SCAN+rVV10 run on Sb2SiTe4 [R3m], R3m chemical order, 10% hetero-pairs (remark: doubtful: it includes the strain energy of another functional's geometry) finished: ΔE relative to the R-3m ordered structure (40% unlike pairs) = 14.58 meV atom⁻¹
N12 run on AsBiLu4Sb2 [R3m], R3m chemical order, 30% hetero-pairs (remark: doubtful: it includes the strain energy of another functional's geometry) finished: ΔE relative to the R-3m ordered structure (40% unlike pairs) = 0.816 meV atom⁻¹